Computed values

compound & space group & functional & calculated widest gap near the Fermi level [eV] & calculated gap between filled and empty levels [eV] \\
\hline
La2SSe2 & P-6m2 & HSE06@PBE & 2.374 & 2.374 \\